DFT results

Calculations on Ca3 O5 Ti1 [P1] with r2SCAN meta-GGA yield a formation energy from the elements of -3.21 eV atom⁻¹.

With HSE06 hybrid DFT, we obtain for Cs2 O3 Pb1 [Cmcm] a calculated Eg^dir of 2.97 eV.

With r2SCAN meta-GGA, we obtain for Gd1 In2 O4 [C2/m] an atomic volume of 14.2 Å³ per atom.

With r2SCAN meta-GGA, we obtain for Bi1 Mn2 Sn1 [Pnma] a total magnetic moment per atom of 1.79 μB/atom.

With r2SCAN+U+rVV10, we obtain for Ni2 O6 Ru1 Sn1 [R3] a crystal density of 6.76 g/cm^3 and an E_compound − E_competing phases of 88 meV atom⁻¹.

Calculations on Al2 As4 Cd1 Sn1 [I4̄] with r2SCAN+rVV10 yield a total magnetic moment per atom of 0.00 μB/atom.

With r2SCAN meta-GGA, we obtain for C1 Cu1 Fe1 [P1̄] a total magnetic moment per atom of 0.89 μB/atom.

Calculations on Co1 Ni3 Si2 [P2₁/m] (double counting: fixed, bands: r2scan, kelvin: 600) with r2SCAN+DMFT at 600 K with a fixed double counting, paramagnetic yield a DMFT bandgap Eg in the PM phase of 0.0 eV, a DMFT quasiparticle mass enhancement m*/mb of 1.28, a DMFT electronic specific heat coefficient per formula unit of 5.3 mJ/(mol K²), a largest screened local moment along one axis from paramagnetic DMFT of 0.10 μB and a largest equal-time local moment ⟨m_z²⟩^(1/2) from dynamical mean-field theory (DMFT) of 1.32 μB.

Calculations on AuGa3O6 [P4/mbm] with r2SCAN meta-GGA yield a formation energy from the elements of -1.47 eV atom⁻¹.

Calculations on Bi3 O4 [Fm3̄m] with r2SCAN+rVV10 yield an atomic volume of 20.4 Å³ per atom.

With r2SCAN meta-GGA, we obtain for Mg2TcO4 [Imm2] an atomic volume of 10.9 Å³ per atom.

Calculations on S1 Sc2 Te2 [R3̄m] with r2SCAN+rVV10 yield a total magnetic moment per atom of 0.00 μB/atom.